Q: What does DFT (r2SCAN) give for interstitial P in ceria (CeO2) in Fm-3m (remark: this charge state isn't settled)?
A: The r_min(P–O), charge state q = +5 is 1.52 Å, the r_min(P–O), charge state q = +1 is 1.60 Å and the r_min(P–O), charge state q = -1 is 1.62 Å.

Task: estimate the hybrid DFT (HSE06) result for a phosphorus substitutional on oxygen (P_O) in tetragonal perovskite lead titanium oxide (substitutional on Wyckoff letter c (multiplicity 2), titanium coordination number 2, mean neighbour distance 1.97 Å).
Answer: r_min(P–O), charge state q = +7 1.62 Å, P displacement from the ideal lattice site, charge state +7 1.98 Å, r_min(P–O), charge state q = +5 1.70 Å, P displacement from the ideal lattice site, charge state +5 1.97 Å, r_min(P–Ti), charge state q = -1 2.29 Å and P displacement from the ideal lattice site, charge state -1 0.25 Å